Q: What does r2SCAN meta-GGA give for Na2Os4O7(SeO3)4 (P-1)?
A: The size of the spin moment per osmium atom with spin-orbit interaction included is 0.74 μB.